Computed values

Calculations on an O vacancy with added S near the interface of amorphous Al2O3 on amorphous InGaZn4O7 (0.2 Å into the amorphous Al2O3 from interface 1) with DFT-HSE06 (remark: one site in one model; one charge is only metastable; the glass itself may hold the carrier; includes a wider rearrangement of the stack; this method missed its lab check) yield a Fermi level above the amorphous InGaZn₄O₇ VBM at which charge states +3 and +2 have equal formation energy of 0.08 eV.
Calculations on O-vacancy defect near the interface of an amorphous HfO₂ film on amorphous InGaZn₄O₇ (5.5 Å into the amorphous InGaZn4O7 from interface 1, at a site bonded to 1 In + 3 Zn) with HISS (remark: one site in one model; one charge is only metastable; the glass itself may hold the carrier; a nearby site is lower; a lower state of another sort isn't counted; not converged with the cell's size; a lower structure may be missing; the same calculation in HSE06 missed its lab check) yield a Fermi level above the amorphous InGaZn₄O₇ VBM at which charge states +2 and +1 have equal formation energy of 3.44 eV.